With rVV10, we obtain for Hf4Te3SeH4I4 (R3m) an average volume per atom of 23 Å³/atom. Calculations on Hf2Zr2S5Te3 (Pm, #6) with rVV10 yield an average volume per atom of 27 Å³/atom.